Calculated properties

Within r2SCAN+rVV10, a triclinic Bi4Cd3As2(10-1) slab (P-1, #2) is found to have a workfunction of 4.24 eV. orthorhombic In4As3P (Pmm2, #25) was studied in DD-RSH-CAM with spin-orbit coupling, where its calculated energy gap equals 0.61 eV. monoclinic Mo4Sm2SrO16 (C2/c, #15) was studied in HSE06, where its cell volume per atom equals 14.1 Å^3/atom. Within r2SCAN+rVV10, an orthorhombic ZrCuTlS3(010) slab (Cmcm, #63) is found to have a surface energy σ of 0.34 J m⁻². orthorhombic InCaI3 (Cmcm, #63) was studied in r2SCAN+rVV10, where its magnetization M equals 0.00 μB per atom. a clinoenstatite-type MgGeO3(010) slab was studied in r2SCAN, where its surface energy σ equals 1.04 J m⁻². The (20-21) surface of HfRe2 (P63/mmc) was studied in r2SCAN, where its surface energy σ equals 3.19 J m⁻². Within RPBE, a monoclinic GaZn2Ag8(112) slab (C2/m, #12) (remark: on (112), next to Ag and Zn, at a higher saddle than the lowest, with the bond at 1.84 Å) is found to have a transition-state energy ETS for dissociative adsorption of O2 with the RPBE functional of -0.506 eV. zeta′-GaAg2 was studied in r2SCAN+rVV10, where its cell volume per atom equals 16.5 Å^3/atom. triclinic Hf7CeO16 (P-1, #2) was studied in HSE06, where its calculated Eg^SOC equals 3.74 eV. Within r2SCAN, from the Fermi surface, tetragonal Al2RhNi (P4/mmm, #123) is found to have an average plasma frequency ωp of 5.34 eV. tetragonal Hf3GeO8 (I-42m, #121) was studied in r2SCAN+rVV10, where its magnetization M equals 0.00 μB per atom. cubic PtPdMo3N (P2_13, #198) was studied in r2SCAN, where its magnetization M equals 0.00 μB per atom. orthorhombic La2Ba2O5 (Pnma, #62) was studied in HSE06, where its calculated smallest direct band-gap energy Eg,dir equals 3.96 eV. tetragonal ThOS (P4/nmm, #129) was studied in r2SCAN, where its r2SCAN electronic dielectric constant equals 6.69. Within HSE06, rhombohedral NbNa2I6 (R-3, #148) is found to have a calculated energy gap of 1.09 eV. Within r2SCAN, hexagonal AlMg3Sr2 (P6_3/mmc, #194) is found to have a cell volume per atom of 29.0 Å^3/atom. The (310) surface of Ca3Ni4Ga4 (I-43m) (no spin) was studied in r2SCAN, where its surface energy σ equals 1.30 J m⁻². 6H hexagonal perovskite Ta2SrBa3O9 was studied in DD-r2SCANH with spin-orbit coupling, where its calculated energy gap equals 6.95 eV. hexagonal RhRu3 (P6_3/mmc, #194) was studied in r2SCAN, where its rigidity modulus equals 179 GPa and its E-modulus equals 455 GPa. Within r2SCAN, a tetragonal GaBP2(116) slab (I-42d, #122) is found to have a surface energy σ of 1.29 J m⁻². orthorhombic BiMg2O6As (Cmcm, #63) was studied in r2SCAN, where its mass per unit volume equals 5.44 g/cm^3, its E_hull (compound itself excluded from the hull) equals 12 meV/atom and its cohesive energy Ec equals 4.64 eV/atom. orthorhombic YSbSe3 (Pnma, #62) was studied in r2SCAN, where its cell volume per atom equals 26.8 Å^3/atom. monoclinic GaCa2GeN (P2_1/m, #11) was studied in r2SCAN+rVV10, where its cell volume per atom equals 19.9 Å^3/atom. Within r2SCAN+rVV10, monoclinic MgCu2SiSe3S (Cm, #8) is found to have an E_form of -0.68 eV/atom. Within r2SCAN+rVV10, a monoclinic Sc4Te4Se(101) slab (C2/m, #12) is found to have a workfunction of 3.94 eV. AgAuO2 (P21/c) was studied in the study of doping limits (r2SCAN, against HSE06's band edges), where its EC − EF at the n-type doping limit equals 0.02 eV and its p-type pinning level E_pin − E_VBM equals -0.07 eV. Ba4HfO6 (R-3c) was studied in r2SCAN (remark: without LO-TO splitting), where its maximum zone-center phonon frequency (no LO-TO splitting) equals 583 cm⁻¹. half-Heusler SnNiTi (F-43m, #216) was studied in r2SCAN, where its mass per unit volume equals 7.26 g/cm^3, its E_hull (compound itself excluded from the hull) equals -145 meV/atom and its cohesive energy Ec equals 4.75 eV/atom. As measured, SnNiTi (F-43m) has a density of 7.14 g/cm³ (AgAsMg type, powder, X-ray density). a ullmannite-type IrSbSe(100) slab was studied in the study of adsorption in HSE06 (starting from r2SCAN+rVV10's structures), where its ΔE_ads(CO) at the HSE06 level equals -2.22 eV. a triclinic Lu11Y12HfO48(10-1) slab (P1, #1) was studied in r2SCAN, where its surface energy σ equals 1.23 J m⁻². Within HSE06, triclinic AgTi8O40S7 (P1, #1) is found to have a calculated energy gap of 2.57 eV.